Density: calculated and measured

benavidesite (Pb4MnSb6S14). Calculations give 5.42 g/cm³ with r²SCAN. In the lab it is 5.612 g/cm³ (monoclinic, calculated from X-ray cell).

LiHSO4 (P21/c). Calculations give 2.28 g/cm³ with r²SCAN+rVV10. Measurements give 2.123 g/cm³ (286 K) and 2.12 g/cm³.

KMnO4 (Pnma). Calculations give 2.79 g/cm³ with r²SCAN+U, 2.79 g/cm³ with r²SCAN and 2.604 g/cm³ with HSE. Measurements give 2.703 g/cm³ (293 K).

β-LiAl. Calculations give 1.785 g/cm³ with GGA-PBEsol, 1.77 g/cm³ with r²SCAN and 1.755 g/cm³ with GGA-PBE. In the lab it is 1.725 g/cm³ (δ, cubic).

K2SrP4O12 (I-4). Calculations give 2.84 g/cm³ with r²SCAN, 2.76 g/cm³ with PBE0 and 2.67 g/cm³ with GGA-PBE. Measurements give 2.838 g/cm³ (tetragonal, X-ray diffraction).

LiFe6Ge6 (P6/mmm). Calculations give 7.3 g/cm³ with r²SCAN. Measurements give 7.21 g/cm³ (hexagonal, directly measured, not X-ray density).

ruarsite (RuAsS) (P21/c). Calculations give 7.09 g/cm³ with r²SCAN, 7.233 g/cm³ with GGA-PBEsol and 7.24 g/cm³ with HSE. Experiment gives 7.08 g/cm³ (ruarsite).

V2O5 (Pmmn). Calculations give 3 g/cm³ with GGA-PBE, 3.13 g/cm³ with PBE0 and 3.12 g/cm³ with HSE. In the lab it is 3.36 g/cm³ (orthorhombic), 3.35 g/cm³ (orthorhombic) and 3.352 g/cm³ (295.75 K, pyknometry).

γ-P3N5 (Imm2). Calculations give 3.49 g/cm³ with GGA-PBE, 3.61 g/cm³ with r²SCAN and 3.717 g/cm³ with LDA. In the lab it is 3.65 g/cm³ (γ).

PbZnSiO4 (Pna21). Calculations give 6.12 g/cm³ with r²SCAN. In the lab it is 5.9 g/cm³ (larsenite) and 6.141 g/cm³ (larsenite, X-ray density).

LaRe2Si2 (Imma). Calculations give 10.11 g/cm³ with GGA-PBE and 10.17 g/cm³ with r²SCAN. In the lab it is 10.42 g/cm³ (single crystal, X-ray density, X-ray diffraction).

MnP-type PtSi. Calculations give 12.44 g/cm³ with GGA-PBEsol, 12.55 g/cm³ with LDA and 12.05 g/cm³ with GGA-PBE. Experiment gives 12.4 g/cm³ (300 K) and 12.394 g/cm³ (MnP type, X-ray density).